Computed values

Formula & Space group & Theory & Result & observed \\
\hline
BaPbGe2O6 & Fm-3m & r²SCAN & density 8.309 g/cm3; average nearest-neighbor distance 2.102 Å; unit-cell edge length a 7.765 Å; mean distance d_avg of the 12 nearest atoms from the Ba site 2.745 Å & - \\
hcp lanthanum & P6₃/mmc & PBEsol & density 6.703 g/cm3; average nearest-neighbor distance 3.645 Å; unit-cell edge length a 3.657 Å; length of lattice vector c 5.942 Å; mean distance d_avg of the 12 nearest atoms from the La site 3.651 Å & La (α hcp, P63/mmc): density = 6.174 g/cm³ (293 K, X-ray) \\
Be2CuScTe4 & Aem2 & HSE06 & density 5.012 g/cm3; average nearest-neighbor distance 2.496 Å; unit-cell edge length a 8.552 Å; cell parameter along the b axis 8.495 Å; length of lattice vector c 11.62 Å & - \\
trigonal zinc dibromide & P3̄m1 & rev-vdW-DF2 & density 4.927 g/cm3; average nearest-neighbor distance 2.633 Å; unit-cell edge length a 3.760 Å; length of lattice vector c 6.199 Å; mean distance d_avg of the 6 nearest atoms from the Zn site 2.633 Å & ZnBr2 (I41/acd): density = 4.2 g/cm³ (298 K) \\